r2SCAN+rVV10 run on C13H15NO4S in P21 finished: mean Bader basin volume (C) = 9.1 Å³, mean Bader basin volume (H) = 6.1 Å³, mean Bader basin volume (O) = 14.6 Å³, mean Bader basin volume (N) = 13.0 Å³, mean Bader basin volume (S) = 31.7 Å³